According to r²SCAN+rVV10, amorphous Al-Sr-K-O (cation ratio Al:Sr:K = 63:21:16) (remark: a learned potential made the glass) has a density ρ of 3.13 g/cc.